Calculated properties

- Zr5V2C2N5 [No. 1], neutral Vac_N (site 3 of 5), calculated in a cell of 28 atoms: HSE12 (remark: doubtful: the cells may differ in a second way, such as a distortion that only some of them made, so their differences needn't come from the stated change) density of states N(E) averaged over approximately E_F ± 0.4 eV 0.225 states/eV per atom
- LaAl2SnSi [No. 63]: DFT (r2SCAN) density of states N(E) averaged over approximately E_F ± 0.4 eV 0.587 states/eV per atom, highest zone-center phonon frequency of the computed cell 343.1 cm⁻¹